Hg2Te3Zn [P1, No. 1], point defect As_Te (site 5 of 6), on 1 of 12 sublattice sites | MACE-MPA-0 (machine-learned potential) | substitution energy 0.71 eV
ordered Cd0.5Zn0.5Te (11-20) surface [R3m, No. 160], 9.0 Å thick film | DFT-PBE | surface energy 0.19 J/m²